Calculated properties

- Mg3FeB8 [Cmmm], +1.5% biaxial strain in the (001) plane, other dimensions held: DFT (PBE) mean nearest-neighbor separation 1.973 Å, minimum first-shell coordination distance d_min of B 1.724 Å, first-shell B bond distance (max.) 1.811 Å
- trigonal Sn₂GeTe₃ [P3̄m1], +3.6% [11̄00]/[112̄0] shear strain: DFT (PBE) mean nearest-neighbor separation 3.082 Å, minimum first-shell coordination distance d_min of Ge 3.010 Å, first-shell Ge bond distance (max.) 3.079 Å
- N-phase NaNbO₃, +2.4% biaxial strain parallel to (0001), zero out-of-plane strain: DFT (PBEsol) mean nearest-neighbor separation 2.024 Å, minimum first-shell coordination distance d_min of Na 2.550 Å, first-shell Na bond distance (max.) 2.558 Å
- cubic LiAlPtSn [F4̄3m], lattice parameters set to LiMgPtSn values: DFT (PBEsol) mean nearest-neighbor separation 2.778 Å, mean distance between the aluminum site and the 8 closest atoms 2.778 Å
- trigonal Se [P3₁21], +2% uniaxial deformation along [112̄0], cell otherwise fixed: r2SCAN+D3(BJ) mean nearest-neighbor separation 2.381 Å, minimum first-shell coordination distance d_min of Se 2.381 Å, first-shell Se bond distance (max.) 2.383 Å
- rhombohedral CdNiTe₂ [R3̄m], lattice parameters set to MnNiTe₂ values: DFT (PBEsol) mean nearest-neighbor separation 2.631 Å, mean distance between the cadmium site and the 6 closest atoms 2.881 Å
- tetragonal Li₄SrTe₂Br₂ [P4/mmm], lattice parameters set to Li₄SrSe₂Br₂ values: DFT (PBE) mean nearest-neighbor separation 2.688 Å, mean distance between the tellurium site and the 4 closest atoms 2.532 Å
- hexagonal ZrN [P6₃/mmc], +2.25% biaxial strain parallel to (101̄0), zero out-of-plane strain: DFT (PBE) mean nearest-neighbor separation 2.311 Å, minimum first-shell coordination distance d_min of N 2.311 Å, first-shell N bond distance (max.) 2.346 Å